[r2SCAN on r2SCAN+rVV10 geometries] non-crystalline SiO2 carrying 4.1 OH per nm² of surface, I atom (in HfI2; bonded to Hf; one of 2 alike) of the adsorbed product of the step O-H* + O-HfI3* → (O)2HfI2* + HI (earlier: HfI4 binds at O-H and loses I as HI), areal coverage of 0.69 per square nanometer (remark: one small patch, and a learned potential made the glass; the surface is metastable, as it has a lower form; the product may have lower forms): ground-state QTAIM charge of I = -0.54 e, net Bader charge of the core-ionized iodine atom, core-hole charge included = 0.17 e, number of electrons gained by the adsorbate on core-hole formation from Bader analysis, which overestimates the charge transfer = 0.16, range of initial-state I 3d5/2 core-level shifts among like atoms (max − min) = 0.15 eV